Relaxed structures from a DFT study of an ordered monolayer of the carboxylic acid C19H38O2 (R-COOH → RCOO* + ½ H2, R = octadecyl) on bare WC(0001), ending in W

They can include metastable forms, forms that only their symmetry keeps from distorting, and reference structures, such as a clean host or a free molecule. Many lattices were held, and may come from another functional. Learned potentials proposed many of the starting structures, and made any amorphous part.

A slab (59 C, 74 H, 4 O and 28 W atoms), relaxed in rev-vdW-DF2 with the first 21 atoms held:
165
Lattice="-7.5529 -7.2678 0 2.5176 -4.3607 0 0 0 54" pbc="T T F"
W -5.035 -8.721 1
W -2.518 -7.268 1
W -5.035 -5.814 1
W 0 -5.814 1
W -2.518 -4.361 1
W 0 -2.907 1
W 0 0 1
C -3.357 -8.721 2.416
C -5.874 -7.268 2.416
C -0.839 -7.268 2.416
C -3.357 -5.814 2.416
C -0.839 -4.361 2.416
C 1.678 -2.907 2.416
C -0.839 -1.454 2.416
W -5.035 -8.721 3.833
W -2.518 -7.268 3.833
W -5.035 -5.814 3.833
W 0 -5.814 3.833
W -2.518 -4.361 3.833
W 0 -2.907 3.833
W 0 0 3.833
C -3.36 -8.723 5.257
C -5.877 -7.272 5.26
C -0.837 -7.266 5.254
C -3.357 -5.815 5.253
C -0.837 -4.358 5.258
C 1.677 -2.908 5.263
C -0.838 -1.453 5.261
W -5.039 -8.726 6.695
W -2.518 -7.269 6.677
W -5.041 -5.818 6.68
W 0.004 -5.812 6.687
W -2.514 -4.358 6.676
W 0.003 -2.904 6.697
W -0.002 -0.002 6.698
C -3.37 -8.726 8.119
C -5.877 -7.288 8.123
C -0.835 -7.251 8.104
C -3.358 -5.812 8.091
C -0.825 -4.357 8.126
C -0.838 -1.453 8.135
C 1.678 -2.914 8.161
W -2.56 -4.355 9.446
W -7.519 -7.272 9.542
W -2.517 -7.276 9.464
W -4.987 -5.812 9.46
W -0.026 -5.804 9.543
W -0.043 -2.918 9.546
W -5.009 -8.711 9.564
O -4.959 -11.327 11.613
O -5.006 -9.076 11.648
O -0.185 -5.461 11.63
O -0.2 -3.206 11.635
C -4.991 -10.211 12.24
C -0.379 -4.339 12.214
H -2.578 -5.72 13.081
C -0.989 -4.342 13.593
C -5.038 -10.23 13.746
H -1.613 -3.433 13.664
H -0.581 -0.676 13.743
H -1.16 -6.492 13.791
C -1.812 -5.603 13.872
H -5.976 -9.712 14.022
H -4.224 -9.584 14.126
H -6.495 -7.67 14.308
C -7.522 -7.268 14.366
H -0.195 -4.226 14.352
H -4.046 -6.997 14.777
C -2.484 -5.572 15.242
H -3.165 -4.7 15.304
H -2.584 -7.72 15.463
C -3.265 -6.849 15.55
H -1.711 -1.765 15.493
C 2.036 -4.381 15.811
H 1.204 -3.656 15.907
H -1.72 -5.413 16.029
H -0.17 -2.122 16.277
C -1 -1.39 16.255
H -4.738 -11.289 16.51
H -5.352 -8.408 16.545
C -3.903 -6.845 16.938
H -4.639 -6.018 17.001
H -3.079 -2.975 17.192
H -3.844 -8.981 17.265
C -4.587 -8.16 17.307
C 0.817 -5.722 17.613
H 0.047 -4.925 17.599
H -3.129 -6.614 17.696
H -1.602 -3.49 18.014
C -2.364 -2.686 17.988
H 0.935 -2.494 18.331
H -0.983 -1.066 18.403
C -5.235 -8.134 18.691
H -6 -7.333 18.719
H -1.987 -8.587 18.922
H -5.111 -10.256 19.104
C -5.88 -9.458 19.098
C -0.576 -6.995 19.33
H -1.331 -6.184 19.302
H -4.477 -7.848 19.446
H -3.027 -4.761 19.728
C -3.778 -3.947 19.71
H -0.404 -3.748 20.088
H -2.38 -2.348 20.127
C 0.991 -2.136 20.465
H 0.231 -1.329 20.459
H -3.372 -9.855 20.683
H 1.083 -4.256 20.893
C 0.323 -3.45 20.868
H -2.729 -7.438 21.039
C -1.971 -8.246 21.062
H -5.823 -9.111 21.236
H -4.402 -6.006 21.485
C -5.161 -5.198 21.462
H -1.246 -7.952 21.845
H -1.784 -4.988 21.842
C -0.383 -3.38 22.221
H -1.139 -2.57 22.196
H -4.731 -11.115 22.453
C -1.061 -4.689 22.626
H -0.305 -5.499 22.66
C -3.346 -9.488 22.817
H -4.111 -8.686 22.791
H 0.344 -3.085 23.003
C -6.526 -6.441 23.232
H -5.76 -7.241 23.27
H -2.62 -9.181 23.594
H -3.165 -6.23 23.611
H -2.536 -3.802 23.936
C -1.775 -4.607 23.974
H 1.462 -5.093 24.232
H -1.686 -6.718 24.444
C -2.447 -5.914 24.394
H -5.49 -9.925 24.54
C -4.72 -10.72 24.582
H -1.053 -4.298 24.755
C -0.339 -0.405 25.01
H 0.434 -1.198 25.059
H -3.999 -10.397 25.358
H -4.534 -7.464 25.407
C -3.166 -5.816 25.738
H -3.936 -5.021 25.681
H 0.086 -6.314 26.019
C -3.824 -7.121 26.184
H -3.054 -7.915 26.255
H 0.69 -3.882 26.305
C 1.462 -4.675 26.357
H -2.45 -5.482 26.513
C 0.808 -5.986 26.793
H -0.94 -2.421 26.843
H 2.178 -4.346 27.134
H -5.868 -8.722 27.223
H -5.339 -6.229 27.435
C -4.554 -7.004 27.523
H -1.313 -7.52 27.806
C -5.178 -8.321 27.984
C 0.096 -5.887 28.142
H -0.655 -5.077 28.093
H -4.402 -9.084 28.16
H -3.849 -6.635 28.291
C -0.581 -7.192 28.563
H -2.36 -3.641 28.679
H -5.744 -8.198 28.92
H 0.825 -5.579 28.915
H -1.112 -7.085 29.522

A slab (59 C, 74 H, 4 O and 28 W atoms), relaxed in rev-vdW-DF2 with the first 21 atoms held:
165
Lattice="-5.0353 5.8142 0 -2.5176 -7.2678 0 0 0 54" pbc="T T F"
W -2.518 -4.361 1
W -5.035 -2.907 1
W -2.518 -1.454 1
W -5.035 0 1
W 0 0 1
W -2.518 1.454 1
W -5.035 2.907 1
C -3.357 -5.814 2.416
C -3.357 -2.907 2.416
C -5.875 -1.454 2.416
C -0.839 -1.454 2.416
C -3.357 0 2.416
C -5.875 1.454 2.416
C -3.357 2.907 2.416
W -2.518 -4.361 3.833
W -5.035 -2.907 3.833
W -2.518 -1.454 3.833
W -5.035 0 3.833
W 0 0 3.833
W -2.518 1.454 3.833
W -5.035 2.907 3.833
C -3.357 -5.813 5.259
C -3.357 -2.906 5.257
C -5.876 -1.452 5.258
C -0.837 -1.453 5.262
C -3.356 0 5.262
C -5.874 1.451 5.26
C -3.356 2.905 5.259
W -2.512 -4.36 6.682
W -5.038 -2.909 6.678
W -2.521 -1.447 6.686
W -5.034 0.001 6.69
W 0 0.001 6.688
W -2.518 1.451 6.692
W -5.036 2.905 6.686
C -3.367 -5.816 8.118
C -3.348 -2.891 8.102
C -0.847 -1.459 8.135
C -5.876 -1.443 8.11
C -3.357 -0.006 8.147
C -5.852 1.448 8.134
C -3.369 2.893 8.111
W -2.546 -4.38 9.456
W -5.018 -2.921 9.45
W -7.52 -1.441 9.505
W -5.051 -0.031 9.548
W -2.51 1.493 9.548
W -5.037 2.936 9.543
W -2.527 -1.47 9.562
C -0.854 -1.614 11.406
H -2.656 -6.778 11.637
O -2.215 -1.535 11.564
O -4.798 0.187 11.625
O -2.849 1.307 11.578
O -5.355 2.944 11.553
H -6.538 -2.277 12.109
C -5.084 5.276 12.125
C -3.867 0.846 12.208
H -3.395 3.214 13.412
C -0.492 -0.336 13.586
H -1.553 -0.05 13.618
C -3.969 1.16 13.676
H -2.282 -5.58 13.8
H -2.052 2.149 13.79
H -5.033 1.343 13.897
H -6.105 -1.007 14.098
C -3.103 2.363 14.052
H -5.444 4.498 14.096
C -7.166 -0.753 14.283
H -3.677 0.26 14.254
H -4.919 -2.497 15.216
H -3.684 -3.722 15.494
C -3.177 2.772 15.519
C -2.352 -6.44 15.795
C -4.686 -3.389 15.829
H -4.202 3.104 15.777
H -6.537 1.358 15.919
H -3.393 -6.132 16.005
H -5.376 0.053 16.15
H -2.972 1.896 16.167
H -7.259 -1.617 16.272
C -6.403 0.373 16.41
H -3.639 -1.078 16.986
H -2.523 -2.426 17.221
C -4.605 -2.994 17.301
H -5.572 -2.571 17.635
C -3.479 -1.999 17.581
H -4.447 -3.903 17.915
C -6.475 0.567 17.927
H -5.488 2.49 17.877
H -4.397 1.121 18.077
H -2.435 -4.859 18.217
H -6.369 -0.411 18.436
C -5.376 1.522 18.405
H -2.3 0.246 18.777
H -1.235 -1.15 18.976
C -3.341 -1.636 19.058
C -2.173 -0.695 19.35
H -4.284 -1.178 19.417
H -3.216 -2.565 19.649
H -4.273 3.671 19.729
C -5.317 1.784 19.91
H -3.212 2.274 19.909
H -6.273 2.222 20.255
C -4.158 2.716 20.278
H -5.209 0.825 20.453
H -3.479 -5.769 20.608
H -7.466 -1.366 20.781
C -2.026 -0.375 20.836
H -2.963 0.085 21.207
C -0.849 0.543 21.159
H -1.915 -1.322 21.401
H -5.473 -2.385 21.533
H -4.424 -3.795 21.7
C -4.02 3.011 21.772
C -5.356 -3.337 22.088
H -4.955 3.469 22.149
H -3.905 2.059 22.328
H -2.153 -4.571 22.466
H -6.146 -0.174 22.62
C -3.227 -6.441 22.654
C -2.047 -5.535 23.001
H -1.646 1.282 23.03
H -0.605 -0.134 23.197
H -4.113 -1.169 23.326
H -3.069 -2.585 23.484
C -5.184 -3.036 23.577
C -3.995 -2.122 23.879
H -6.112 -2.572 23.968
H -5.067 -3.986 24.134
H -5.875 2.412 24.327
C -1.911 -5.273 24.5
H -4.831 0.995 24.474
H -2.849 -4.823 24.88
C -5.768 1.445 24.857
H -6.842 -0.425 25.031
H -2.751 0.046 25.115
H -1.702 -1.367 25.26
C -3.814 -1.823 25.369
C -2.626 -0.908 25.665
H -4.74 -1.363 25.766
H -3.693 -2.775 25.921
H -4.577 3.588 26.166
H -3.516 2.183 26.295
C -5.626 1.706 26.357
H -1.528 -3.664 26.744
C -4.451 2.623 26.695
H -5.508 0.741 26.889
H -1.395 1.268 26.888
H -0.329 -0.131 26.99
C -2.429 -0.611 27.153
C -1.242 0.314 27.427
H -3.351 -0.157 27.563
H -2.29 -1.562 27.703
H -5.792 -2.45 28.021
H -4.686 -3.837 28.127
C -4.282 2.888 28.191
C -5.641 -3.431 28.501
H -5.223 3.306 28.594
H -4.13 1.927 28.716
C -1.015 0.594 28.912
H -2.678 -5.995 29.069
H -1.902 1.062 29.369
H -0.809 -0.336 29.466
H -5.531 -3.261 29.584
